First-principles data

r²SCAN+rVV10 gives BaLaMnSe4 (space group Cmcm) an avg. Bader charge (Ba) of 1.44 e, an avg. Bader charge (La) of 1.90 e, an avg. Bader charge (Mn) of 1.18 e and an avg. Bader charge (Se) of -1.13 e.

r2SCAN predicts that SrY2Pd3 (space group P4/mmm) has an avg. Bader charge (Sr) of 1.28 e, an avg. Bader charge (Y) of 1.66 e and an avg. Bader charge (Pd) of -1.53 e.